First-principles data

| Compound | Space group | Case | Functional | Energy difference ΔE with respect to the unstrained lattice [meV atom⁻¹] | Average in-plane stress (tensile positive) [GPa] |
|---|---|---|---|---|---|
| In2PbCl2Br2 | C2/m | +2.4% biaxial strain in the (001) plane | rVV10 | 1.460 | 0.255 |